We ran DFT (LDA) on the (100) surface of Sr2Cu2ZnO2Se2 [I4/mmm] (8.1 Å film) and found that its ionization potential is 3.84 eV.